| compound | symmetry | case | method | remark | result | experiment |
|---|---|---|---|---|---|---|
| rhombohedral Ba3SiS4O | R3m, no. 160 | - | GGA-PBEsol | - | median photon energy of the optical transitions 6.171 eV; mixing energy relative to Ba3SiO5 and Ba3SiS5 in the P-43m structure -24.51 meV atom⁻¹ | - |
| (010) orthorhombic NbCo6Al5 surface | Cmmm, no. 65 | 6.1-Å-thick slab | vdW-DF2 | - | WF 4.72 eV | - |
| K3Na2I5 | Immm | - | GGA-PBEsol | - | V/N 38.9 Å^3/atom | - |
| Ba2Cu3VS6 | C2/c | Cl substituting for S (4-fold site), 1 in 12 | GGA-PBEsol | doubtful | calculated width of the largest electronic gap close to E_F 0.517 eV | - |
| rhombohedral AgNCO | R-3, no. 148 | neutral antisite C on the N sublattice, 24-atom cell, chemical potentials of the pure elements | SevenNet-0 (machine-learned potential) | doubtful: it relaxed to a cell whose proportions differ from the given one's by over 8% | ΔE_f 0.11 eV | - |
| tetragonal NaGaO2 | I-42d, no. 122 | - | HSE | - | heat of formation -1.96 eV per atom | - |
| (100) tetragonal CaZn2GaSi surface | I-4m2, no. 119 | 8.0-Å-thick slab | LDA | - | WF 4.15 eV | - |
| tetragonal CaAu6Ge2 | P4/mmm, no. 123 | - | r2SCAN+rVV10 | - | DOS within ~0.4 eV of E_F 0.292 states/eV per atom | - |
| hexagonal MnS2 | P6_3mc, no. 186 | two-dimensional crystal, 1 monolayer | MS1 | - | largest local spin magnetic moment μ_spin 2.886 Bohr magnetons | - |
| Ti4Mo3 | - | film with its surfaces parallel to the (10-11) planes, slab thickness ca. 11 Å, Miller indices {433} in the underlying cubic lattice, Nb substitution at the outermost Ti positions | HSE | - | calculated band gap E_g 0.00 eV | - |
| (100) tetragonal Pt8Al surface | I4/mmm, no. 139 | 8.3-Å-thick slab | SG4 | doubtful: it includes the strain energy of another functional's geometry | surface energy γ 2.53 J/m^2 | - |
| (110) orthorhombic ScCuSnS3 surface | Cmc2_1, no. 36 | 10.8-Å-thick slab | WC | doubtful: it includes the strain energy of another functional's geometry | surface energy γ 0.49 J/m^2 | - |
| tetragonal Mg2Ir5B2Ge | P4/mbm, no. 127 | B-site Ga, 1 out of 8 | HSE | - | DOS within ~0.4 eV of E_F 0.120 states/eV per atom | - |
| tetragonal B2AsP | P-4m2, no. 115 | - | GGA-PBEsol | - | highest Γ-point phonon frequency of the simulation cell 766.6 cm^-1; mixing energy relative to BP and BAs in the F-43m structure 15.06 meV atom⁻¹ | - |
| (100) orthorhombic FrNa2P surface | Pmmn, no. 59 | 9.9-Å-thick slab | r²SCAN | - | average nearest-neighbor distance ⟨d_NN⟩ 3.021 Å; z_max − z_min of the slab's atomic positions 8.012 Å; shortest interatomic contact 2.738 Å | - |
| zircon-type HfSiO4 | - | O-site C, 1 out of 24 | r²SCAN | - | calculated width of the largest electronic gap close to E_F 1.896 eV | undoped HfSiO4 (amorphous): band gap = 6.0 eV |
| tetragonal YbVO4 | I4_1/amd, no. 141 | Yb-site Ti, 1 out of 6 | GGA-PBEsol | 4f moments left out | DOS within ~0.4 eV of E_F 0.101 states/eV per atom; spin polarization around the Fermi energy 37.33 %; total magnetization of the cell 0.963 Bohr magnetons; largest local spin magnetic moment μ_spin 0.610 Bohr magnetons | - |
| monoclinic CsAuTe2Se | C2/c, no. 15 | - | TPSS | doubtful: it includes the strain energy of another functional's geometry | heat of formation -0.43 eV per atom | - |
| tetragonal SrAu2Zn2 | I4/mmm, no. 139 | Zn-site Cd, 10% Cd doping | r²SCAN | - | lattice parameter along the a axis 4.271 Å; cell parameter along the c axis 11.85 Å; mean distance between the dopant and its 4 nearest neighbours 2.758 Å; relative variation of the volume per atom 1.335 % | - |
| (110) monoclinic Sr2P2O7 surface | C2/m, no. 12 | 5.7-Å-thick slab | HSE | - | electron affinity χ 1.22 eV | - |
| Cu2HfSe2Te | C2/m | (110) surface, 3.8 Å film | r²SCAN | - | surface energy γ 0.37 J/m^2 | - |
| monoclinic ordered Zn2Sn0.5Ge0.5O4 | C2/m, no. 12 | neutral O monovacancy (next to 1 Ge and 3 Zn), 28-atom cell, chemical potentials of the pure elements | MACE-MPA-0 (machine-learned potential) | - | ΔE_f 4.06 eV | - |
| CaMgF4 | - | film with its surfaces parallel to the (001) planes, slab thickness of about 8 Å, indexed in the ordered cell, F atoms nearest the surface replaced with Cl | HSE | - | calculated minimum direct band gap 6.533 eV | - |
| monoclinic BaAu3Si | C2/m, no. 12 | neutral antisite Ba on the Au sublattice (8-fold site), 30 atoms per supercell | HSE | - | DOS within ~0.4 eV of E_F 0.369 states/eV per atom | - |